Simulation summary

Within rev-vdW-DF2, the reaction Ti(N(CH3)2)(NH)* → Ti(HN(CH3)2)N* on N/Ti-terminated TiN(100) is found to have a N-H separation at the saddle point for the dissociating bond of 1.33 Å, a nitrogen-hydrogen distance in the activated complex (bond being formed) of 1.40 Å, a magnitude of the imaginary vibrational wavenumber at the saddle point, slab kept rigid of 1497 cm-1, a transition-state net Bader charge of the adsorbate of -0.12 e and a zero-point energy contribution to the forward activation barrier of -0.08 eV.
Within rev-vdW-DF2, the β-Mo2N(001) surface reaction NH3(ad) + Br(ad) → NH2(ad) + HBr(ad) (Mo/N termination) is found to have a N-H separation at the saddle point for the dissociating bond of 2.01 Å, a hydrogen-bromine distance in the activated complex (bond being formed) of 1.50 Å, a magnitude of the imaginary vibrational wavenumber at the saddle point, slab kept rigid of 93 cm-1, a transition-state net Bader charge of the adsorbate of -0.52 e and a zero-point energy contribution to the forward activation barrier of -0.17 eV.
NH3* + F* -> NH2* + HF* on Mo (110) was studied in rev-vdW-DF2, where its N-H separation at the saddle point for the dissociating bond equals 1.92 Å, its hydrogen-fluorine distance in the activated complex (bond being formed) equals 0.97 Å, its magnitude of the imaginary vibrational wavenumber at the saddle point, slab kept rigid equals 69 cm-1, its transition-state net Bader charge of the adsorbate equals -0.62 e and its zero-point energy contribution to the forward activation barrier equals -0.08 eV.
Within rev-vdW-DF2, NH3(ads) → NH2(ads) + H(ads) on the Ru(0001) surface is found to have a N-H separation at the saddle point for the dissociating bond of 1.42 Å, a magnitude of the imaginary vibrational wavenumber at the saddle point, slab kept rigid of 1206 cm-1, a transition-state net Bader charge of the adsorbate of -0.11 e and a zero-point energy contribution to the forward activation barrier of -0.18 eV.
Within rev-vdW-DF2, the reaction Ta(N(CH3)2)2(NH3)* → Ta(N(CH3)2)2(NH2)* + H* on N-terminated ε-TaN(10-11) is found to have a N-H separation at the saddle point for the dissociating bond of 1.49 Å, a magnitude of the imaginary vibrational wavenumber at the saddle point, slab kept rigid of 954 cm-1, a transition-state net Bader charge of the adsorbate of 0.12 e and a zero-point energy contribution to the forward activation barrier of -0.16 eV.